Compound	Space group	System	Method	Result
LuAgO$_2$	I4$_1$/amd, #141	-	SevenNet-0 (machine-learned potential)	formation energy -2.2 eV/atom
rubidium platinum chloride (Rb2PtCl4)	P4/mmm	-	PET-OMAD-S (machine-learned potential)	bulk modulus 12 GPa
Ru$_2$ZrBa$_3$O$_9$	P-3m1, #164	-	DFT (PBEsol)	calculated band gap 0.0 eV
PdTiTe$_4$	P-3m1, #164	in the HfPdTe$_4$ lattice	r2SCAN+rVV10	calculated band gap 0.0 eV